Simulation summary

Compound  Case  Theory  Remark  Relative energy (wurtzite film = 0) [meV per formula unit]
layered hexagonal (held flat) AlN with Zn on 8.33% of the cation sites and Zr on 8.33% of the cation sites  clamped to the wurtzite phase's (0001) plane at -2% biaxial strain, one quasi-random Al40Zn4Zr4N48 cell  r2SCAN  not checked against measurements  503.9
(Mg, Si) co-doped layered hexagonal GaN with 16.7% Mg and 16.7% Si on the cation sites, layers held flat  Ga₃₂Mg₈Si₈N₄₈ SQS supercell, one configuration, coherent with wurtzite (0001) at 0% biaxial strain  r2SCAN  not checked against measurements  522.5
(Zn, Hf) co-doped layered hexagonal GaN with 16.7% Zn and 16.7% Hf on the cation sites, layers held flat  Ga₃₂Zn₈Hf₈N₄₈ SQS supercell, one configuration, coherent with wurtzite (0001) at 0% biaxial strain  r2SCAN  not checked against measurements  371.6
(Ca, Zr) co-doped layered hexagonal GaN with 8.33% Ca and 8.33% Zr on the cation sites, layers held flat  Ga₄₀Ca₄Zr₄N₄₈ SQS supercell, one configuration, coherent with wurtzite (0001) at -2% biaxial strain  PBEsol  not checked against measurements  501.3